* LiTaN2 (I-42d): SCAN mean atomic volume 13.0 Å^3/atom
* orthorhombic La3In2 (Immm): rev-vdW-DF2 DOS within ~0.2 eV of EF 0.955 states/eV per atom
* rhombohedral Pb2CdSn2S5 (R-3m), -1.5% equibiaxial strain in (0001): DFT-PBEsol strain energy per atom 2.927 meV per atom, mean in-plane stress σ∥ (positive = tensile) -1.312 GPa
* half-Heusler TiFeTe: BLYP mean atomic volume 17.9 Å^3/atom